DFT results

crystal; case; functional; remark; result
a-GaZnO (Ga:Zn = 2:1); "O atom (bonded to 3 Ga; 3.48 Å from the defect) at an O vacancy holding one H (charge +1; as H on metal; the missing O was bonded to 2 Ga and 1 Zn; nearest metals Ga at 1.6 Å, Zn at 2.4 Å, Ga at 2.4 Å, Ga at 3.1 Å and Ga at 3.1 Å)"; r2SCAN meta-GGA; "such values missed their lab check; a learned potential made the glass"; "quadrupole coupling C_Q of ¹⁷O 5.62 MHz; field-gradient asymmetry η 0.40"
amorphous In-Ga-Zn oxide (In:Ga:Zn = 3:2:1); "O atom (bonded to 2 In and 1 Ga; 2.76 Å from the defect) at an O vacancy (charge +2; the missing O was bonded to 1 In, 2 Ga and 1 Zn; nearest metals In at 2.3 Å, Zn at 2.4 Å, Ga at 2.6 Å, Ga at 2.7 Å and Ga at 3.1 Å)"; LAK on r²SCAN geometries; "such values missed their lab check; a learned potential made the glass"; quadrupole coupling C_Q of ¹⁷O 5.45 MHz
a-InZnO (In:Zn = 2:1); "O atom (bonded to 3 In and 1 Zn; 3.76 Å from the defect) at an O vacancy holding one H (charge +1; as H on metal; the missing O was bonded to 2 In and 2 Zn; nearest metals Zn at 2.2 Å, Zn at 2.3 Å, In at 2.3 Å, In at 2.6 Å and In at 3.0 Å)"; HSE06 on r²SCAN geometries; "such values missed their lab check; a learned potential made the glass"; quadrupole coupling C_Q of ¹⁷O -3.75 MHz
amorphous InGaZnO_x (In/Ga/Zn molar ratio 5/1/3); "O atom (bonded to 2 In, 1 Ga and 1 Zn; to 1 In, 1 Ga and 1 Zn without the defect; 3.07 Å from the defect) at an O vacancy (charge +2; the missing O was bonded to 2 In and 2 Zn; nearest metals Zn at 1.8 Å, Zn at 2.0 Å, In at 2.4 Å, In at 2.4 Å and Ga at 3.1 Å)"; LAK on r²SCAN geometries; "such values missed their lab check; a learned potential made the glass; includes a lasting rearrangement of the glass"; quadrupole coupling C_Q of ¹⁷O 3.00 MHz
amorphous InGaZnO_x (In/Ga/Zn molar ratio 10/1/1); "O atom (bonded to 1 In and 3 Zn; 3.56 Å from the defect) at interstitial H (charge -1; as a hydroxyl; nearest metals Ga at 2.4 Å, In at 2.6 Å, In at 2.7 Å, In at 2.7 Å and In at 3.2 Å)"; HSE06 on r²SCAN geometries; "such values missed their lab check; a learned potential made the glass; metals trap two of the electrons, and in HSE06 such forms are almost never as stable as charge +1; includes a lasting rearrangement of the glass"; quadrupole coupling C_Q of ¹⁷O 2.13 MHz
amorphous InGaZnO_x (In/Ga/Zn molar ratio 1/1/2); "O atom (bonded to 2 Ga and 2 Zn; 3.46 Å from the defect) at interstitial H (charge +1; as a hydroxyl; nearest metals Ga at 2.5 Å, Zn at 2.6 Å, Ga at 2.7 Å, In at 2.7 Å and In at 2.8 Å)"; HSE06 on r²SCAN geometries; "such values missed their lab check; a learned potential made the glass; includes a lasting rearrangement of the glass"; quadrupole coupling C_Q of ¹⁷O 2.47 MHz
amorphous InGaZnO_x (In/Ga/Zn molar ratio 1/3/6); "O atom (bonded to 2 Ga and 1 Zn; 3.23 Å from the defect) at an O vacancy (charge 0; the missing O was bonded to 1 Ga and 3 Zn; nearest metals Zn at 1.5 Å, Ga at 2.2 Å, Zn at 2.4 Å, Zn at 2.6 Å and Ga at 3.1 Å)"; r2SCAN meta-GGA; "such values missed their lab check; a learned potential made the glass; it may ionize in a larger cell"; "quadrupole coupling C_Q of ¹⁷O 4.28 MHz; field-gradient asymmetry η 0.74"
amorphous InGaZnO_x (In/Ga/Zn molar ratio 2/1/2); "O atom (bonded to 1 In and 3 Zn; 3.49 Å from the defect) at an O vacancy holding two H (charge +2; as one H on metal and a hydroxyl; the missing O was bonded to 3 In and 1 Zn; nearest metals Zn at 1.9 Å, In at 2.1 Å, In at 2.2 Å, Ga at 3.7 Å and In at 3.8 Å)"; r2SCAN meta-GGA; "such values missed their lab check; a learned potential made the glass"; "quadrupole coupling C_Q of ¹⁷O -1.71 MHz; field-gradient asymmetry η 0.83"
amorphous Ga-Zn oxide (Ga:Zn = 1:5); "O atom (bonded to 4 Zn; 3.83 Å from the defect) at interstitial H (charge -1; as a hydroxyl; nearest metals Zn at 2.3 Å, Zn at 2.5 Å, Zn at 2.8 Å, Zn at 3.0 Å and Zn at 3.4 Å)"; HSE06 on r²SCAN geometries; "such values missed their lab check; a learned potential made the glass; metals trap two of the electrons, and in HSE06 such forms are almost never as stable as charge +1; includes a lasting rearrangement of the glass"; quadrupole coupling C_Q of ¹⁷O -2.21 MHz
a-InZnO (In:Zn = 1:2); "O atom (neighbours Zn at 1.94 Å (which has 4 O), Zn at 2.06 Å (4 O), Zn at 2.07 Å (4 O), In at 2.19 Å (5 O); 1.76 Å from the defect) at an O vacancy holding one H (charge +1; as H on metal; the missing O was bonded to 2 In and 2 Zn; nearest metals Zn at 1.9 Å, In at 2.0 Å, Zn at 2.3 Å, In at 2.4 Å and Zn at 3.3 Å)"; HSE06 on r²SCAN geometries; "such values missed their lab check; a learned potential made the glass; the sign means little, as η is near 1"; "quadrupole coupling C_Q of ¹⁷O 2.41 MHz; field-gradient asymmetry η 0.87"
a-GaZnO (Ga:Zn = 1:1); "O atom (bonded to 3 Ga; 3.84 Å from the defect) at interstitial H (charge -1; as H on metal; nearest metals Zn at 1.7 Å, Ga at 1.8 Å, Zn at 3.1 Å, Zn at 3.2 Å and Ga at 3.2 Å)"; r2SCAN meta-GGA; "such values missed their lab check; a learned potential made the glass; usually not the lowest form at this charge"; "quadrupole coupling C_Q of ¹⁷O 5.16 MHz; field-gradient asymmetry η 0.36"
a-InGaO (In:Ga = 1:5); "O atom (bonded to 1 In and 2 Ga; 2.41 Å from the defect) at interstitial H (charge -1; as H on metal; nearest metals Ga at 1.5 Å, Ga at 2.2 Å, Ga at 2.6 Å, Ga at 3.2 Å and Ga at 3.3 Å)"; LAK on r²SCAN geometries; "such values missed their lab check; a learned potential made the glass; usually not the lowest form at this charge; the sign means little, as η is near 1"; quadrupole coupling C_Q of ¹⁷O 5.46 MHz
a-InGaO (In:Ga = 3:1); "O atom (bonded to 3 In and 1 Ga; 2.65 Å from the defect) at an O vacancy (charge +2; the missing O was bonded to 2 In and 2 Ga; nearest metals Ga at 2.0 Å, Ga at 2.1 Å, In at 2.6 Å, In at 2.7 Å and In at 3.6 Å)"; HSE06 on r²SCAN geometries; "such values missed their lab check; a learned potential made the glass"; quadrupole coupling C_Q of ¹⁷O -2.57 MHz
amorphous InGaZnO_x (In/Ga/Zn molar ratio 1/2/1); "O atom (bonded to 1 In, 1 Ga and 1 Zn; 2.57 Å from the defect) at interstitial H (charge +1; as a hydroxyl; nearest metals Ga at 2.3 Å, Ga at 2.4 Å, In at 2.8 Å, Ga at 2.9 Å and In at 3.0 Å)"; HSE06 on r²SCAN geometries; "such values missed their lab check; a learned potential made the glass; includes a lasting rearrangement of the glass"; quadrupole coupling C_Q of ¹⁷O 4.26 MHz
amorphous In-Zn oxide (In:Zn = 5:1); "O atom (neighbours In at 2.04 Å (which has 5 O), In at 2.12 Å (5 O), In at 2.27 Å (6 O), Zn at 2.35 Å (5 O); 2.58 Å from the defect) at an O vacancy (charge +2; the missing O was bonded to 3 In and 1 Zn; nearest metals Zn at 2.1 Å, In at 2.4 Å, In at 2.5 Å, In at 2.6 Å and In at 3.1 Å)"; LAK on r²SCAN geometries; "such values missed their lab check; a learned potential made the glass"; "quadrupole coupling C_Q of ¹⁷O -3.58 MHz; field-gradient asymmetry η 0.66"
amorphous In-Ga oxide (In:Ga = 2:1); "O atom (bonded to 2 In and 2 Ga; 3.10 Å from the defect) at an O vacancy (charge +2; the missing O was bonded to 2 In and 1 Ga; nearest metals In at 2.2 Å, In at 2.2 Å, Ga at 2.9 Å, In at 3.1 Å and Ga at 3.2 Å)"; r2SCAN meta-GGA; "such values missed their lab check; a learned potential made the glass"; "quadrupole coupling C_Q of ¹⁷O 4.49 MHz; field-gradient asymmetry η 0.80"
amorphous InGaZnO_x (In/Ga/Zn molar ratio 1/4/1); "O atom (bonded to 3 Ga; 2.59 Å from the defect) at interstitial H (charge -1; as a hydroxyl; nearest metals Ga at 2.4 Å, In at 2.7 Å, Ga at 3.0 Å, Ga at 3.3 Å and Ga at 3.4 Å)"; r2SCAN meta-GGA; "such values missed their lab check; a learned potential made the glass; metals trap two of the electrons, and in HSE06 such forms are almost never as stable as charge +1; includes a lasting rearrangement of the glass"; "quadrupole coupling C_Q of ¹⁷O 6.16 MHz; field-gradient asymmetry η 0.76"
amorphous InGaZnO_x (In/Ga/Zn molar ratio 1/1/4); "O atom (bonded to 1 In and 3 Zn; 3.94 Å from the defect) at an O vacancy with one H 2.1 Å away (charge -1; as H on metal; the missing O was bonded to 1 Ga and 2 Zn; the metals nearest to the vacant site are Ga at 1.5 Å, Zn at 1.6 Å, Zn at 1.9 Å, Ga at 3.3 Å and Zn at 3.4 Å)"; LAK on r²SCAN geometries; "such values missed their lab check; a learned potential made the glass; it may ionize in a larger cell; metals trap two of the electrons, and in HSE06 such forms are almost never as stable as charge +1; the sign means little, as η is near 1"; quadrupole coupling C_Q of ¹⁷O 2.16 MHz
amorphous In-Zn oxide (In:Zn = 1:5); "O atom (bonded to 4 Zn; 2.96 Å from the defect) at interstitial H (charge -1; as H on metal; nearest metals Zn at 1.6 Å, Zn at 1.8 Å, Zn at 2.2 Å, Zn at 3.3 Å and Zn at 3.3 Å)"; HSE06 on r²SCAN geometries; "such values missed their lab check; a learned potential made the glass; usually not the lowest form at this charge; includes a lasting rearrangement of the glass"; quadrupole coupling C_Q of ¹⁷O -3.84 MHz
amorphous InGaZnO4 of low density (5.24 g/cm³); "O atom (bonded to 2 Ga and 1 Zn; 2.77 Å from the defect) at an O vacancy (charge +2; the missing O was bonded to 1 In, 1 Ga and 1 Zn; nearest metals Zn at 1.8 Å, In at 2.3 Å, Ga at 2.5 Å, Ga at 3.5 Å and In at 4.0 Å)"; LAK on r²SCAN geometries; "such values missed their lab check; a learned potential made the glass; includes a lasting rearrangement of the glass"; quadrupole coupling C_Q of ¹⁷O 4.71 MHz
amorphous InGaZnO_x (In/Ga/Zn molar ratio 2/1/3); O atom (bonded to 2 In and 2 Zn at 1.92 to 2.28 Å), quenched structure 5, no defects; r²SCAN with semicore states; "such values missed their lab check; a learned potential made the glass"; quadrupole coupling C_Q of ¹⁷O 2.16 MHz
amorphous In-Ga-Zn oxide (In:Ga:Zn = 5:1:6); "O atom (bonded to 1 In and 3 Zn; 2.78 Å from the defect) at an O vacancy with one H 2.0 Å away (charge -1; as H on metal; the missing O was bonded to 1 In, 1 Ga and 1 Zn; the metals nearest to the vacant site are Zn at 1.6 Å, Ga at 1.7 Å, In at 2.3 Å, Zn at 3.4 Å and In at 3.4 Å)"; HSE06 on r²SCAN geometries; "such values missed their lab check; a learned potential made the glass; it may ionize in a larger cell; metals trap two of the electrons, and in HSE06 such forms are almost never as stable as charge +1"; quadrupole coupling C_Q of ¹⁷O 2.06 MHz
amorphous InGaZnO_x (In/Ga/Zn molar ratio 2/3/1); "O atom (bonded to 1 In, 2 Ga and 1 Zn; 3.95 Å from the defect) at interstitial H (charge -1; as a hydroxyl; nearest metals In at 2.6 Å, Ga at 2.8 Å, In at 2.9 Å, Ga at 3.0 Å and In at 3.1 Å)"; HSE06 on r²SCAN geometries; "such values missed their lab check; a learned potential made the glass; metals trap two of the electrons, and in HSE06 such forms are almost never as stable as charge +1; includes a lasting rearrangement of the glass"; quadrupole coupling C_Q of ¹⁷O -1.91 MHz
a-GaZnO (Ga:Zn = 5:1); O atom (bonded to 3 Ga at 1.85 to 1.99 Å), quenched structure 5, no defects; r²SCAN with semicore states; "such values missed their lab check; a learned potential made the glass"; quadrupole coupling C_Q of ¹⁷O 6.34 MHz